compound & space group & case & theory & theoretical electronic band gap [eV] \\
\hline
RhZn2Ga & P4/mmm & on the lattice of RhCu2Ga & AM05 & 0.00 \\
Li$_{2}$Ta$_{3}$Nb$_{3}$O$_{16}$ & #5 & - & PBEsol & 3.14 \\
Co2ZnSn & Fm-3m & +1.6% biaxial strain in the (110) plane & HSE06 & 0.00 \\
PbCd$_{3}$S$_{4}$ & #8 & on the lattice of PbCd3Se4 & HSE06 & 1.75 \\